GeF2 in P212121, (010) surface, ending in half a plane of Ge over F, F, F, F, 2 Ge and F, from the bulk band edges by r2SCAN+rVV10 -> ionization potential 6.68 eV
Al0.492Rh0.508 in Fm-3m, statistically disordered mixed crystal by r2SCAN meta-GGA -> energy of formation -0.67 eV per atom